Calculated properties

Formula	Space group	System	Method	Remark	Result
B2AsP	P-4m2	Se on As's site	r2SCAN with HSE06 band edges	further charges may be stable	transition level above valence band (+1/0) 1.73 eV; transition level below conduction band (+1/0) 0.08 eV
Sc<sub>2</sub>Se<sub>2</sub>S	C2/m, monoclinic	point defect Vac<sub>Sc</sub>, 2d position, fractional coordinates 0, 0.5, 0.5	r2SCAN with HSE06 band edges	further charges may be stable	transition level above valence band (+1/-3) 0.28 eV; transition level below conduction band (+1/-3) 1.25 eV
Ag<sub>6</sub>MnF<sub>12</sub>	R-3, rhombohedral	-	r2SCAN	-	energy of formation -1.65 eV/atom
(100)-oriented NdCrOSe<sub>2</sub> surface	C2/m, monoclinic	Se termination above O and, on the other side, Se termination above 2 Cr	r2SCAN	-	mean surface energy 1.10 J/m²; mean tensile surface stress averaged over directions 0.9 N/m
LaTi<sub>x</sub>Ga<sub>1−x</sub>O<sub>3</sub> (x = 0.75)	Pnma, orthorhombic	random substitutional alloy	r2SCAN+U	-	mean nearest neighbour distances (Ti–O) 2.05 Å; mean nearest neighbour distances (Ga–O) 2.00 Å
TaPd	P4/nmm, tetragonal	Sn at infinite dilution	r2SCAN	it replaces Ta	heat of solution at saturation 0.32 eV; change of volume 1.3 Å³ per solute atom
2H-copper aluminum dioxide	-	point defect Vac<sub>Al</sub>, at the chemical potential limit most favorable to the defect	r2SCAN with HSE06 band edges	further charges may be stable	formation energy with Fermi level at valence band top (charge -2) 6.00 eV; formation energy with Fermi level at valence band top (charge -3) 7.33 eV
La<sub>2</sub>Ti<sub>2</sub>O<sub>5</sub>S<sub>2</sub>	I4/mmm, tetragonal	point defect Vac<sub>O</sub>, at (x, y, z) = (0, 0.5, 0.09), Wyckoff 8g	HSE06	further charges may be stable; By its imaginary polar vibration the perfect crystal would distort at 0 K, and these numbers are for the undistorted form	transition level above valence band (+2/+1) 1.65 eV; transition level below conduction band (+2/+1) 0.42 eV
alpha′-digallium trisulfide	Cc, monoclinic	point defect F<sub>S</sub>, Wyck. 4a, frac. coords. 0.2 0.09 0.63, most defect-favoring growth limit	r2SCAN with HSE06 band edges	-	formation energy with Fermi level at valence band top (charge +1) -0.64 eV; formation energy with Fermi level at valence band top (charge 0) 1.50 eV; formation energy with Fermi level at valence band top (charge -1) 3.09 eV; formation energy with Fermi level at valence band top (charge -2) 6.24 eV; formation energy with Fermi level at valence band top (charge -3) 9.13 eV
Cu<sub>2</sub>HgSnSe<sub>3</sub>S	Cm, monoclinic	point defect F<sub>Se</sub>, Wyck. 2a, frac. coords. 0.61 0 0.2, most defect-favoring growth limit	r2SCAN with HSE06 band edges	further charges may be stable	formation energy with Fermi level at valence band top (charge +1) 0.69 eV; formation energy with Fermi level at valence band top (charge -1) 2.18 eV
SiS2-type beryllium diiodide	-	-	r2SCAN+rVV10 with HSE06 band edges	-	n type limit below conduction band 1.40 eV
KLi<sub>4</sub>NbO<sub>5</sub>	P-1, triclinic	point defect F<sub>O</sub>, 2i Wyckoff site with reduced coordinates (0.47, 0.16, 0.78)	r2SCAN with HSE06 band edges	-	unpaired electrons (charge +1) 0.00; unpaired electrons (charge 0) 1
Ca3(BO3)2	R-3c	(0001) surface, ending in BO3 over 3 Ca	r2SCAN	-	theoretical gap at face 4.74 eV
HfVGe	I4/mmm	(103) surface, ending in V over Ge and, on the other side, ending in Ge over Hf	r2SCAN	-	mean surface energy 2.47 J/m²; mean tensile surface stress averaged over directions 2.0 N/m
(110)-oriented Ag<sub>2</sub>AlBS<sub>4</sub> surface	I-4, tetragonal	S termination above AgAl, from the bulk band edges	r2SCAN	-	electron affinity 3.48 eV
ScAlO3 perovskite	Pnma	(100) surface, ending in 2 O over Sc, from the bulk band edges	r2SCAN	-	ionization energy 7.05 eV
In<sub>3</sub>AsP<sub>2</sub>	Cc, monoclinic	point defect Si<sub>P</sub>, Wyck. 4a, frac. coords. 0.38 0.25 0.63, most defect-favoring growth limit	r2SCAN+rVV10 with HSE06 band edges	-	formation energy with Fermi level at valence band top (charge 0) 1.41 eV; formation energy with Fermi level at valence band top (charge -1) 1.44 eV
(100)-oriented cubic BiMn<sub>7</sub>O<sub>12</sub> surface	-	a half-occupied layer of O termination above 2 O and 4 Mn and, on the other side, a half-occupied layer of O termination above BiMn<sub>3</sub>O<sub>4</sub>	r2SCAN	-	mean surface energy 1.23 J/m²; mean tensile surface stress averaged over directions 2.2 N/m
CuAu-ordered GaAlN<sub>2</sub>	-	point defect H<sub>i</sub>	r2SCAN with HSE06 band edges	-	transition level above valence band (+1/-1) 2.89 eV; transition level below conduction band (+1/-1) 1.28 eV
C<sub>10</sub>H<sub>8</sub>AgClN<sub>2</sub>	C2/c, monoclinic	-	r2SCAN+rVV10	-	exfoliation energy 18.6 meV/Å²; exfoliation energy 28 meV/atom; layer ionisation energy 4.48 eV; layer electron affinity 3.15 eV
InSn<sub>2</sub>SbSe<sub>5</sub>	Cmc2<sub>1</sub>, orthorhombic	-	r2SCAN+rVV10	-	theoretical least direct gap 1.13 eV; theoretical band gap with spin-orbit coupling 0.86 eV
(001)-oriented Sc<sub>6</sub>AsS<sub>4</sub> surface	Cmcm, orthorhombic	Sc termination above S and, on the other side, S termination above Sc and ScAs	r2SCAN	-	mean surface energy 1.13 J/m²; mean tensile surface stress averaged over directions 0.8 N/m
La<sub>2</sub>O<sub>3</sub> (lanthanum sesquioxide)	P-3m1, trigonal	migration of the tin interstitial, hexagonal, q=+4	HSE06	-	migration barrier (within the (0 0 1) plane) 1.35 eV
MgS	F-43m	interstitial S	r2SCAN with HSE06 band edges	-	transition level above valence band (+2/+1) 0.85 eV; transition level below conduction band (+2/+1) 3.67 eV; transition level above valence band (+1/0) 0.87 eV; transition level below conduction band (+1/0) 3.65 eV; transition level above valence band (0/-2) 3.87 eV; transition level below conduction band (0/-2) 0.66 eV
Sc<sub>2</sub>Ir<sub>5</sub>Ge	Pbam, orthorhombic	iridium vacancy (Vac<sub>Ir</sub>) diffusion, path: the easiest that leads in all three directions	r2SCAN on a learned potential's paths	-	migration barrier in all three directions 2.47 eV
Pb<sub>5</sub>ZrTi<sub>4</sub>O<sub>15</sub> (PZT 20/80)	Cmm2, orthorhombic	point defect H<sub>i</sub>	HSE06	-	transition level above valence band (+1/-1) 2.96 eV; transition level below conduction band (+1/-1) 0.24 eV
Zr<sub>6</sub>Fe<sub>0.75</sub>Pt<sub>0.25</sub>Sb<sub>2</sub>	P-62m, hexagonal	random substitutional alloy	r2SCAN	-	mean sizes of spin moments in atomic spheres (Fe) 1.70 μB
(10-10)-oriented SrInAsO surface	P6<sub>3</sub>mc, hexagonal	a half-occupied layer of In<sub>2</sub>O<sub>2</sub> termination above SrAs, from the bulk band edges	r2SCAN	-	electron affinity 2.69 eV
MgCdSe<sub>2</sub>	R3m, rhombohedral	point defect Vac<sub>Cd</sub>	r2SCAN+rVV10 with HSE06 band edges	-	unpaired electrons (charge +2) 0.00; unpaired electrons (charge -1) 1; unpaired electrons (charge -2) 0.00
HfGeTe	P4/nmm, tetragonal	neutral point defect Vac<sub>Ge</sub>, Ge-rich conditions	r2SCAN+rVV10	-	unrelaxed formation energy 2.18 eV
SrRuO<sub>3</sub> (monostrontium ruthenate)	C222<sub>1</sub>, orthorhombic	(001) facet, a half-occupied layer of SrO termination above O and Ru	r2SCAN	-	outer atoms move out from slab middle (O) 0.22 Å; outer atoms move out from slab middle (Sr) 0.03 Å
V2CP MAX phase	P63/mmc	(10-10) surface, ending in P (out of V2P) over 2 V (out of V2P) and 2 C	r2SCAN	-	outer atoms move out from slab middle (P) 0.10 Å